We ran r²SCAN+rVV10 on diamond cubic Si and found that its density is 2.32 g/cc, its energy above the lowest-energy combination of other phases is 0 meV atom⁻¹ and its crystal binding energy relative to isolated atoms is 4.82 eV per atom. Experimentally, it has a density of 2329 kg/m³ (diamond cubic, 298 K) and a cohesive energy of 456 kJ/mol, or 4.73 eV per atom (heat of atomization).

We ran r²SCAN+D4 on Po2TeSe6 (C2/m) and found that its density is 6.38 g/cc and its energy above the lowest-energy combination of other phases is -36 meV atom⁻¹.

When Ni$_{2}$SbTe (P-6m2, hexagonal) is calculated with LDA, the density is 9.05 g/cc, the energy above the lowest-energy combination of other phases is 9 meV atom⁻¹ and the N(E$_{F}$) is 0.58 per eV per atom.

We ran r²SCAN+rVV10 on Li6V2O7 (C2/c) and found that its density is 3.29 g/cc, its energy above the lowest-energy combination of other phases is 35 meV atom⁻¹ and its crystal binding energy relative to isolated atoms is 5.08 eV per atom.

We ran r²SCAN+rVV10 on Zr5As2Te4 (C2/m) and found that its density is 6.79 g/cc, its energy above the lowest-energy combination of other phases is -6 meV atom⁻¹, its crystal binding energy relative to isolated atoms is 5.35 eV per atom and its N(E$_{F}$) is 0.61 per eV per atom.

We ran r2SCAN on Pt3Sn2Sb4 (Pm) and found that its density is 10.21 g/cc, its energy above the lowest-energy combination of other phases is 4 meV atom⁻¹, its crystal binding energy relative to isolated atoms is 4.25 eV per atom and its N(E$_{F}$) is 0.26 per eV per atom.

We ran r²SCAN+rVV10 on MnSb$_{3}$C$_{8}$N$_{8}$H$_{20}$F$_{24}$ (P1, triclinic) and found that its density is 2.76 g/cc, its energy above the lowest-energy combination of other phases is 200 meV atom⁻¹ and its crystal binding energy relative to isolated atoms is 4.05 eV per atom.

When Ba$_{2}$YInTe$_{5}$ (Cmc2$_{1}$, orthorhombic) is calculated with r²SCAN+rVV10, the density is 5.68 g/cc, the energy above the lowest-energy combination of other phases is -10 meV atom⁻¹ and the crystal binding energy relative to isolated atoms is 4.23 eV per atom.

When IrAg$_{3}$ (Cmmm, orthorhombic) is calculated with r2SCAN, the density is 13.06 g/cc, the energy above the lowest-energy combination of other phases is 167 meV atom⁻¹, the crystal binding energy relative to isolated atoms is 3.77 eV per atom and the N(E$_{F}$) is 0.56 per eV per atom.

When Be$_{2}$SnGeAs$_{4}$ (I-4, tetragonal) is calculated with r2SCAN, the density is 5.03 g/cc, the energy above the lowest-energy combination of other phases is 11 meV atom⁻¹ and the crystal binding energy relative to isolated atoms is 3.51 eV per atom.

We ran r2SCAN on Ga4SnSb2Te (I-42m) and found that its density is 5.43 g/cc, its energy above the lowest-energy combination of other phases is 18 meV atom⁻¹ and its crystal binding energy relative to isolated atoms is 2.96 eV per atom.

When Pt2Se3 (R-3m) is calculated with r²SCAN+rVV10, the density is 10.29 g/cc, the energy above the lowest-energy combination of other phases is 16 meV atom⁻¹, the crystal binding energy relative to isolated atoms is 4.47 eV per atom and the N(E$_{F}$) is 0.24 per eV per atom.

We ran r2SCAN on CrSI (Pmmn, orthorhombic) and found that its density is 4.34 g/cc, its energy above the lowest-energy combination of other phases is 2 meV atom⁻¹ and its crystal binding energy relative to isolated atoms is 3.44 eV per atom.

When Ni$_{2}$CoV$_{3}$(PO$_{4}$)$_{6}$ (R3, rhombohedral) is calculated with r²SCAN+U, the density is 3.53 g/cc and the energy above the lowest-energy combination of other phases is 37 meV atom⁻¹.

When Y16NiSi31 (Fmm2) (no spin) is calculated with r2SCAN, the density is 4.27 g/cc, the crystal binding energy relative to isolated atoms is 5.08 eV per atom and the N(E$_{F}$) is 0.43 per eV per atom.

When B3 BeS is calculated with r²SCAN+rVV10, the density is 2.38 g/cc, the energy above the lowest-energy combination of other phases is -1237 meV atom⁻¹ and the crystal binding energy relative to isolated atoms is 4.72 eV per atom. Experiment gives it a density of 2.36 g/cm³ (cubic, 298 K) and a cohesive energy of 199.7 kcal/mol, or 4.33 eV per atom.